HSE06 predicts that substitutional defect Ru_Te in an unsupported 2H-MoTe<sub>2</sub> sheet one monolayer thick (remark: such values missed their lab check) has a transition level above valence band (+1/0) of 0.18 eV, a transition level below conduction band (+1/0) of 1.39 eV, a transition level relative to the vacuum level (+1/0) of -5.03 eV, a transition level above valence band (0/-1) of 0.94 eV, a transition level below conduction band (0/-1) of 0.63 eV and a transition level relative to the vacuum level (0/-1) of -4.28 eV.

DD-r2SCAN predicts that C substituting for O (CO) in ordered Hf<sub>0.5</sub>Zr<sub>0.5</sub>O<sub>2</sub> (Pc) (on the O site with 2 Hf + 2 Zr neighbours at a mean 2.19 Å, net spin 0 μB at charge +2 and 1 μB at charge +1, in a metastable form at charge +1) (remark: it has rearranged away from the named sites; one charge is never the lowest (negative U)) has a transition level above valence band (+2/+1) of 4.75 eV and a transition level below conduction band (+2/+1) of 1.58 eV.

HSE06 gives Cr substituting for Ti (CrTi) in anatase TiO<sub>2</sub> (net spin 2 μB at charge 0 and 3 μB at charge -1) a transition level above valence band (0/-1) of 1.81 eV and a transition level below conduction band (0/-1) of 1.87 eV.

r²SCAN gives a substitutional Y impurity (YC) in diamond (C) (net spin 0 μB at charge +1 and 1 μB at charge 0) (remark: the spin is unsure; may be a broken-symmetry spin state; this method missed its lab check) a transition level above valence band (+1/0) of 0.72 eV and a transition level below conduction band (+1/0) of 3.64 eV.

DD-RSH-CAM gives Na on Mg's site in MgO (Fm-3m) (remark: the carriers may be the host's own; a charge may not be stable; the host's gap may be too wide; this method missed its lab check) a transition level above valence band (+1/0) of 1.32 eV and a transition level below conduction band (+1/0) of 7.20 eV.

DD-RSH-CAM predicts that Ru on Si's site in Si2CN4 (Aea2) (remark: less sure for a partly filled d or f shell; the carriers may be the host's own; a charge may not be stable) has a transition level above valence band (-1/-2) of 4.88 eV, a transition level below conduction band (-1/-2) of 2.57 eV, a transition level above valence band (-2/-3) of 6.84 eV and a transition level below conduction band (-2/-3) of 0.62 eV.

HISS predicts that a substitutional As impurity adjacent to a substitutional Pt impurity (AsSi–PtSi) in Si (net spin 1 μB at charge 0 and 2 μB at charge -1) (remark: the spin is unsure; this method missed its lab check) has a transition level above valence band (0/-1) of 1.18 eV and a transition level below conduction band (0/-1) of 0.24 eV.

r2SCAN+rVV10 on r2SCAN geometries predicts that an extra Ca atom in amorphous Zn2SiO4 (mean over cells' lowest sites) (remark: not checked against measurements; a learned potential made the glass; charge or spin leaves the guest in some cells; a charge between them is left out, as it didn't stay on the guest) has a transition level above valence band (+2/0) of 2.57 eV.

DD-r2SCAN predicts that Sr substituting for La adjacent to a H interstitial (Sr<sub>La</sub>–H<sub>i</sub>) in rhombohedral LaAlO<sub>3</sub> (R-3c) (in its lowest form at each charge) (remark: not checked against measurements) has a transition level above valence band (+1/0) of 0.54 eV.

DD-RSH-CAM gives Ag substituting for Al (AgAl) in YAl<sub>3</sub>N<sub>4</sub> (Cm) (an ordered alloy, on the 2a site with 4 N neighbours at a mean 1.96 Å) (remark: less sure for a partly filled d or f shell) a transition level above valence band (+3/0) of 1.29 eV, a transition level below conduction band (+3/0) of 2.97 eV, a transition level above valence band (0/-1) of 1.35 eV, a transition level below conduction band (0/-1) of 2.91 eV, a transition level above valence band (-1/-2) of 1.77 eV and a transition level below conduction band (-1/-2) of 2.49 eV.

DD-RSH-CAM + a hydrogenic model with r2SCAN's band mass gives I on S's site in Zn4SeS3 (P-43m) (an ordered alloy) (remark: this method missed its lab check) a transition level above valence band (+1/0) of 3.67 eV and a transition level below conduction band (+1/0) of 0.03 eV.

r2SCAN+rVV10 predicts that Sb on Se's site in free-standing monolayer PdSe2 (pentagonal) (remark: such values missed their lab check) has a transition level above valence band (+1/0) of -0.25 eV, a transition level below conduction band (+1/0) of 1.86 eV, a transition level relative to the vacuum level (+1/0) of -5.86 eV, a transition level above valence band (0/-1) of 0.90 eV, a transition level below conduction band (0/-1) of 0.71 eV and a transition level relative to the vacuum level (0/-1) of -4.71 eV.

DD-PBE0 on r2SCAN geometries gives one extra Ni atom in 7% F fluorosilicate glass (SiOF) (mean over cells' lowest sites) (remark: not checked against measurements; the glass is a bond-switching model) a transition level above valence band (+2/+1) of 4.72 eV and a transition level above valence band (+1/-1) of 7.53 eV.

DD-r2SCAN predicts that Nb substituting for Hf adjacent to a N interstitial (Nb<sub>Hf</sub>–N<sub>i</sub>) in monoclinic HfO<sub>2</sub> (in its lowest form at each charge) (remark: the pair may not be bound; not checked against measurements) has a transition level above valence band (+3/+2) of 2.08 eV, a pressure coefficient of the transition level's height above the valence band (+3/+2) of -5 meV/GPa and a pressure coefficient of the transition level's depth below the conduction band (+3/+2) of 13 meV/GPa.

DD-RSH-CAM gives interstitial Cu in luzonite Ga3AlAs4 (P-43m) (an ordered alloy) (remark: a lower state may be missing; the guest may have taken a host atom's site; less sure for a partly filled d or f shell; this method missed its lab check) a transition level above valence band (+1/-1) of 1.73 eV and a transition level below conduction band (+1/-1) of 0.16 eV.

r²SCAN gives Hf substituting for Ga (HfGa) in GaP (in its lowest form at each charge) (remark: not checked against measurements) a transition level above valence band (0/-1) of 1.72 eV, a pressure coefficient of the transition level's height above the valence band (0/-1) of -7 meV/GPa and a pressure coefficient of the transition level's depth below the conduction band (0/-1) of -12 meV/GPa.

DD-r2SCAN predicts that Hf substituting for Al adjacent to the O vacancy (HfAl–VO) in α-Al<sub>2</sub>O<sub>3</sub> (R-3c) (in its lowest form at each charge) (remark: not checked against measurements) has a transition level above valence band (+1/0) of 6.53 eV, a pressure coefficient of the transition level's height above the valence band (+1/0) of 7 meV/GPa and a pressure coefficient of the transition level's depth below the conduction band (+1/0) of 43 meV/GPa.

HISS gives Ga substituting for Zr (GaZr) in m-ZrO<sub>2</sub> (net spin 1 μB at charge 0 and 0 μB at charge -1) (remark: the same atoms are lower as another defect; this method missed its lab check) a transition level above valence band (0/-1) of 1.41 eV and a transition level below conduction band (0/-1) of 4.73 eV.

r²SCAN gives W on In's site next to interstitial F in InGaZnO4 (P2/m) (with its cations ordered, on the In site with 6 O neighbours at a mean 2.19 Å, net spin 0 μB at charge +2 and 1 μB at charge +1, in a metastable form at charge +1) (remark: this method missed its lab check) a transition level above valence band (+2/+1) of 1.53 eV and a transition level below conduction band (+2/+1) of 0.26 eV.

r2SCAN+rVV10 with HSE06 band edges + a hydrogenic model with r2SCAN's band mass predicts that C substituting for Sb (CSb) in ordered Ga<sub>0.5</sub>Al<sub>0.5</sub>Sb (P-4m2) (an ordered alloy) (remark: spin-orbit coupling matters here, and is left out; this method missed its lab check) has a transition level above valence band (0/-1) of 0.02 eV and a transition level below conduction band (0/-1) of 1.07 eV.

r²SCAN gives C on O's site in wurtzite ZnO (P63mc) (net spin 0 μB at charge +4 and 1 μB at charge +3) (remark: the same atoms are lower as another defect; one charge is never the lowest (negative U); an unsure charge correction; this method missed its lab check) a transition level above valence band (+4/+3) of 0.33 eV and a transition level below conduction band (+4/+3) of 0.93 eV.

r²SCAN gives vanadium substituting for Sn in rutile SnO<sub>2</sub> (net spin 0 μB at charge +1 and 1 μB at charge 0) (remark: this method missed its lab check) a transition level above valence band (+1/0) of 0.79 eV and a transition level below conduction band (+1/0) of 0.98 eV.

HSE06 + a hydrogenic model with r2SCAN's band mass gives N on S's site in galena (PbS) (Fm-3m) (remark: spin-orbit coupling matters here, and is left out; this method missed its lab check) a transition level above valence band (0/-1) of 0.00 eV and a transition level below conduction band (0/-1) of 0.80 eV.

r²SCAN predicts that Ga on As's site next to interstitial H in zinc-blende GaAs (F-43m) (net spin 0 μB at charge +1 and 1 μB at charge 0) (remark: the spin is unsure; this method missed its lab check) has a transition level above valence band (+1/0) of 0.01 eV and a transition level below conduction band (+1/0) of 0.95 eV.

HISS predicts that Mg substituting for Ga adjacent to Zn substituting for Ga (MgGa–ZnGa) in GaN (net spin 2 μB at charge 0 and 1 μB at charge -1) (remark: this method missed its lab check) has a transition level above valence band (0/-1) of 0.39 eV and a transition level below conduction band (0/-1) of 3.67 eV.

G₀W₀@r2SCAN + r2SCAN relaxation energies gives Nb substituting for Ga (NbGa) in ordered Ga<sub>0.75</sub>Al<sub>0.25</sub>P (P-43m) (an ordered alloy) (remark: less sure for a partly filled d or f shell; a charge may not be stable; not converged with the cell's size; not checked against measurements) a transition level above valence band (+2/+1) of 0.39 eV.

dielectric-dependent range-separated hybrid r2SCAN gives F on S's site in free-standing monolayer WS2 (2H) under 4% biaxial tension (remark: such values missed their lab check) a transition level above valence band (+1/0) of 0.79 eV, a transition level below conduction band (+1/0) of 1.12 eV and a transition level relative to the vacuum level (+1/0) of -5.38 eV.

r²SCAN gives Zr substituting for Si adjacent to a Li interstitial (Zr<sub>Si</sub>–Li<sub>i</sub>) in quartz (SiO<sub>2</sub>) (P3<sub>2</sub>21) (net spin 1 μB at charge 0 and 0 μB at charge -1) (remark: this method missed its lab check) a transition level above valence band (0/-1) of 5.44 eV and a transition level below conduction band (0/-1) of 1.17 eV.

r2SCAN+rVV10 with HSE06 band edges gives a Co interstitial (Co<sub>i</sub>) in InAs (remark: a lower state may be missing; spin-orbit coupling matters here, and is left out; less sure for a partly filled d or f shell; a charge may not be stable; this method missed its lab check) a transition level above valence band (+2/+1) of 0.06 eV and a transition level below conduction band (+2/+1) of 0.36 eV.

HSE06 predicts that a Ta interstitial (Ta<sub>i</sub>) in ordered GeSe<sub>0.25</sub>S<sub>0.75</sub> (P-1) (an ordered alloy) (remark: a lower state may be missing; spin-orbit coupling matters here, and is left out; less sure for a partly filled d or f shell; a charge may not be stable; an unsure finite-size correction; this method missed its lab check) has a transition level above valence band (+5/+4) of 0.03 eV and a transition level below conduction band (+5/+4) of 1.61 eV.

HSE06 predicts that Hf on Al's site next to Hf on Al's site in wurtzite AlN (P63mc) (in its lowest form at each charge) (remark: the spin is unsure; not checked against measurements) has a transition level above valence band (+1/0) of 4.39 eV, a pressure coefficient of the transition level's height above the valence band (+1/0) of 3 meV/GPa and a pressure coefficient of the transition level's depth below the conduction band (+1/0) of 41 meV/GPa.

r2SCAN+rVV10 with HSE06 band edges + a hydrogenic model with r2SCAN's band mass gives an Al interstitial (Al<sub>i</sub>) in CdTe (remark: a lower state may be missing; spin-orbit coupling matters here, and is left out; the guest may have taken a host atom's site) a transition level above valence band (+1/0) of 1.56 eV and a transition level below conduction band (+1/0) of 0.01 eV.